First-principles data

crystal  symmetry  functional  ΔHf [eV atom⁻¹]
tetragonal CuI4Mn  #82  r2SCAN+U+rVV10  -0.4
cubic NiSrZn3  #221  r2SCAN  -0.2
hexagonal CaGaSi  #187  r2SCAN  -0.5
monoclinic AgCe2Cs3Se6  #12  r2SCAN+rVV10  -1.5
monoclinic Fe2Pd5  #15  r2SCAN  -0.1
Fe2CoGa  P4/mmm  r2SCAN  -0.1
orthorhombic BeHV  #63  r2SCAN  -0.2
tetragonal AgAu3Ga4Y2  #115  r2SCAN  -0.6
orthorhombic AsPSe3  #46  r2SCAN+rVV10  0.1
orthorhombic B4LuTa  #71  r2SCAN  -0.8
orthorhombic Au2SiY  #62  r2SCAN  -0.8
Ir  P42/mnm  r2SCAN  0.2
triclinic Cl10PU  #2  r2SCAN+rVV10  -1.5
orthorhombic FrLi2P  #59  r2SCAN+rVV10  -0.6
tetragonal NiTi3Zn2  #123  r2SCAN  -0.3
orthorhombic Ag2Ga2La5  #64  r2SCAN  -0.4